DFT results

Sb(0001) on a SrF2(111) substrate; r2SCAN+rVV10 with HSE06 band edges; electron barrier 4.15 eV